## NiPt3Sn in No. 62
r2SCAN meta-GGA results
Bader volume averaged over Ni sites: 10.4 Å^3
Bader volume averaged over Pt sites: 17.6 Å^3
Bader volume averaged over Sn sites: 13.7 Å^3

## LiTb5Sn3 in No. 193
r2SCAN meta-GGA results
Bader volume averaged over Li sites: 4.4 Å^3
Bader volume averaged over Tb sites: 21.7 Å^3
Bader volume averaged over Sn sites: 42.8 Å^3

## MnGaSe3 in Pnma
r2SCAN meta-GGA results
Bader volume averaged over Mn sites: 11.5 Å^3
Bader volume averaged over Ga sites: 14.5 Å^3
Bader volume averaged over Se sites: 31.9 Å^3

## Zr2Rh3Zn in No. 164
r2SCAN meta-GGA results
Bader volume averaged over Zr sites: 12.6 Å^3
Bader volume averaged over Rh sites: 19.8 Å^3
Bader volume averaged over Zn sites: 12.9 Å^3

## TlLuS2 in No. 166
r2SCAN meta-GGA results
Bader volume averaged over Tl sites: 29.2 Å^3
Bader volume averaged over Lu sites: 13.9 Å^3
Bader volume averaged over S sites: 28.6 Å^3

## C13H8Co2MoO7 in No. 2
r²SCAN+rVV10 results
Bader volume averaged over Co sites: 10.1 Å^3
Bader volume averaged over Mo sites: 13.4 Å^3
Bader volume averaged over H sites: 6.1 Å^3
Bader volume averaged over C sites: 9.3 Å^3
Bader volume averaged over O sites: 18.1 Å^3

## ordered Mg0.5Zn0.5WN2 in No. 164
r2SCAN meta-GGA results
Bader volume averaged over Mg sites: 4.5 Å^3
Bader volume averaged over Zn sites: 8.6 Å^3
Bader volume averaged over W sites: 10.8 Å^3
Bader volume averaged over N sites: 11.2 Å^3

## NaPbInCl6 in No. 163
r²SCAN+rVV10 results
Bader volume averaged over Na sites: 8.8 Å^3
Bader volume averaged over Pb sites: 24.5 Å^3
Bader volume averaged over In sites: 13.6 Å^3
Bader volume averaged over Cl sites: 32.3 Å^3

## Fe3CoB4 in Pm
r2SCAN meta-GGA results
Bader volume averaged over Fe sites: 8.8 Å^3
Bader volume averaged over Co sites: 9.0 Å^3
Bader volume averaged over B sites: 7.1 Å^3

## V4Fe5Zn in No. 123
r2SCAN meta-GGA results
Bader volume averaged over V sites: 10.5 Å^3
Bader volume averaged over Fe sites: 14.1 Å^3
Bader volume averaged over Zn sites: 12.8 Å^3

## Fr2SeBr4 in No. 139
r²SCAN+rVV10 results
Bader volume averaged over Fr sites: 43.2 Å^3
Bader volume averaged over Se sites: 28.5 Å^3
Bader volume averaged over Br sites: 39.5 Å^3

## C13H13NO3S in No. 2
r²SCAN+rVV10 results
Bader volume averaged over C sites: 10.8 Å^3
Bader volume averaged over H sites: 6.1 Å^3
Bader volume averaged over O sites: 16.8 Å^3
Bader volume averaged over N sites: 13.2 Å^3
Bader volume averaged over S sites: 5.7 Å^3

## Ti6AgSn in No. 187
r2SCAN meta-GGA results
Bader volume averaged over Ti sites: 14.7 Å^3
Bader volume averaged over Ag sites: 25.1 Å^3
Bader volume averaged over Sn sites: 28.2 Å^3

## Mn2FeTi3(PO4)6 in R3
r²SCAN+U results
Bader volume averaged over Mn sites: 11.5 Å^3
Bader volume averaged over Fe sites: 9.2 Å^3
Bader volume averaged over Ti sites: 6.8 Å^3
Bader volume averaged over P sites: 2.8 Å^3
Bader volume averaged over O sites: 15.5 Å^3

## CaPtO3 in No. 182
r2SCAN meta-GGA results
Bader volume averaged over Ca sites: 12.1 Å^3
Bader volume averaged over Pt sites: 13.3 Å^3
Bader volume averaged over O sites: 14.4 Å^3

## Sr3SeS2 in No. 71
r²SCAN+rVV10 results
Bader volume averaged over Sr sites: 19.1 Å^3
Bader volume averaged over Se sites: 39.7 Å^3
Bader volume averaged over S sites: 36.3 Å^3

## La2RhGe in Amm2
r2SCAN meta-GGA results
Bader volume averaged over La sites: 24.0 Å^3
Bader volume averaged over Rh sites: 26.9 Å^3
Bader volume averaged over Ge sites: 26.8 Å^3

## L21 NdAu2In
r2SCAN meta-GGA results
Bader volume averaged over Nd sites: 18.4 Å^3
Bader volume averaged over Au sites: 25.2 Å^3
Bader volume averaged over In sites: 20.4 Å^3

## C10H16I2N2O2 in No. 14
r²SCAN+rVV10 results
Bader volume averaged over C sites: 11.0 Å^3
Bader volume averaged over H sites: 3.9 Å^3
Bader volume averaged over O sites: 17.5 Å^3
Bader volume averaged over N sites: 13.0 Å^3
Bader volume averaged over I sites: 51.9 Å^3

## CuZn6Ga2 in No. 71
r2SCAN meta-GGA results
Bader volume averaged over Cu sites: 14.9 Å^3
Bader volume averaged over Zn sites: 16.2 Å^3
Bader volume averaged over Ga sites: 18.4 Å^3

## SrNiIn2 in Cmcm
r2SCAN meta-GGA results
Bader volume averaged over Sr sites: 20.5 Å^3
Bader volume averaged over Ni sites: 20.0 Å^3
Bader volume averaged over In sites: 29.4 Å^3

## Ca5InAl2 in No. 140
r2SCAN meta-GGA results
Bader volume averaged over Ca sites: 18.0 Å^3
Bader volume averaged over In sites: 70.9 Å^3
Bader volume averaged over Al sites: 46.3 Å^3

## AcRePO in No. 129
r2SCAN meta-GGA results
Bader volume averaged over Ac sites: 22.2 Å^3
Bader volume averaged over Re sites: 18.4 Å^3
Bader volume averaged over P sites: 21.1 Å^3
Bader volume averaged over O sites: 13.6 Å^3

## CaAl2Si2 in No. 194
r2SCAN meta-GGA results
Bader volume averaged over Ca sites: 14.6 Å^3
Bader volume averaged over Al sites: 8.4 Å^3
Bader volume averaged over Si sites: 37.1 Å^3